Calculated properties

SnO(001) [P4/nmm] on top of MgO(100) [Fm-3m] | r²SCAN+rVV10 | interfacial work of separation 0.287 J/m2 | minimum atom–atom distance between film and substrate 3.51 Å | interface dipole potential -0.00482 eV